LDA run on lead cadmium tin telluride (Pb2CdSnTe4) (R-3m, rhombohedral) (remark: doubtful: it includes the strain energy of another functional's geometry) finished: energy of formation = -0.3 eV per atom
r²SCAN run on Cr-Pd-Ni compound CrPdNi4 (F-43m, cubic) (remark: not the ground state) finished: density = 9.009 g/cm³, mean distance to the nearest neighbour = 2.468 Å, lattice constant a = 6.618 Å, mean distance from the Cr site to its 16 nearest neighbours = 2.775 Å
r²SCAN run on ordered Sn0.25Ge1.75C (C2, monoclinic) finished: density = 5.924 g/cm³, mean distance to the nearest neighbour = 2.090 Å, lattice constant a = 4.851 Å, lattice constant b = 16.11 Å, lattice constant c = 4.852 Å, β of the conventional cell = 93.38 °
OFR2 run on TiMo3 (Fm-3m) finished: density of states within about 0.2 eV of the Fermi level = 0.795 states/eV per atom, mean Fermi velocity = 5.585 10⁵ m/s, energy relative to the Immm structure = 28.48 meV/atom
r²SCAN run on barium lanthanum bismuth oxide (Ba2LaBiO6) (C2/m, monoclinic), -4.5% uniaxial deformation along [010] (remark: without LO-TO splitting) finished: top optical phonon = 666 cm⁻¹
PBEsol run on sodium lithium cadmium oxide (NaLiCdO2) (C2/m, monoclinic) (remark: doubtful) finished: static permittivity = 12
PBEsol run on AgAl3As2Se2 (P-4m2, tetragonal) (remark: doubtful) finished: static permittivity = 11
r²SCAN run on Sr-Au-In compound SrAu2In5 (C2/m, monoclinic) finished: bulk modulus = 57 GPa
PBEsol run on GaAlPBi (Pmm2, orthorhombic) finished: bulk modulus = 58 GPa
vdW-DF2 run on LaTi3 (P-6m2) (remark: doubtful) finished: mean Fermi velocity = 1.854 10⁵ m/s
r²SCAN run on MgHf2C (P63/mmc), on the lattice of MgTi2C finished: mean distance to the nearest neighbour = 2.402 Å, mean distance from the Hf site to its 3 nearest neighbours = 2.185 Å
r²SCAN run on K2Li2ThS4 (C2/m) finished: hole mass (harmonic mean over directions) = 3.957 m_e